Computed values

PBEsol predicts that Ga4PAs3 (Pc) (+2% biaxial strain in the (010) plane) has a conduction-band effective mass of 0.03 m0. In the lab, GaP0.25As0.75 (alloy, F-43m) shows an electron mass of 0.15 m_e (5.7e+18 carriers per cm³, 300 K, n-type, reflectivity and Faraday rotation).

PBEsol predicts that CsSbP2O8 (P-3) (ε_[0001] = +1.6%, uniaxial) has a conduction-band effective mass of 1.04 m0.

PET-OMat-S (machine-learned potential) gives Mg5HgS6 (P3m1) a GH of 18.32 GPa, an isotropic Young's modulus in the Voigt–Reuss–Hill (VRH) scheme of 49.35 GPa, an elastic stiffness c11 of 79.77 GPa, an elastic stiffness c12 of 45.62 GPa, an elastic stiffness c13 of 37.76 GPa and an elastic stiffness c33 of 81.04 GPa.

MACE-MPA-0+D3(BJ) (machine-learned potential) gives ZrCl4 (P2/c) (under uniaxial strain of -4.5% in the [010] direction, other dimensions fixed) an E(ε) − E(0) of 4.582 meV per atom and a uniaxial stress σ (positive in tension) of -1.267 GPa.

r2SCAN predicts that CaC2-III (remark: doubtful: it includes the strain energy of another functional's geometry) has a formation enthalpy of -0.21 eV per atom. Measurements on CaC2 (α) find a formation enthalpy of -62.8 kJ/mol, or -0.217 eV/atom (298 K).

PBE predicts that ordered Zr0.5Ti0.5N (P4/mmm) (ε_[001] = +3%, uniaxial) has an electronic DOS in a window of about ±0.2 eV centered on the Fermi energy of 0.450 states/eV per atom, a mean Fermi velocity ⟨vF⟩ of 6.851 10⁵ m/s, an E(ε) − E(0) of 13.20 meV per atom and a uniaxial stress σ (positive in tension) of 12.50 GPa.

PBE predicts that MnSnTe3 (R3) has a formation enthalpy of -0.14 eV per atom.

PW91 predicts that Al2Sr (Fd-3m) (keeping the CaAl2 lattice) has an electronic DOS in a window of about ±0.2 eV centered on the Fermi energy of 0.459 states/eV per atom.

PW91 gives Re2AuCuO8 (I-4) (remark: doubtful) a hole eff. mass (directional harmonic avg.) of 3.061 m0.

HSE06@PBE gives an isolated sheet of SnCl2 (keeping the PbCl2 lattice) a conduction band minimum below the vacuum level of 4.21 eV.

SevenNet-0 (machine-learned potential) predicts that Co2ThGe2 (P4/nmm) has a GH of 26.95 GPa, an isotropic Young's modulus in the Voigt–Reuss–Hill (VRH) scheme of 75.99 GPa, an elastic stiffness c11 of 176.5 GPa, an elastic stiffness c12 of 105.7 GPa, an elastic stiffness c13 of 133.4 GPa and an elastic stiffness c33 of 167.8 GPa.

optB88-vdW predicts that Sn2Si4C3Ge3 (P3m1) has an electronic DOS in a window of about ±0.4 eV centered on the Fermi energy of 0.254 states/eV per atom.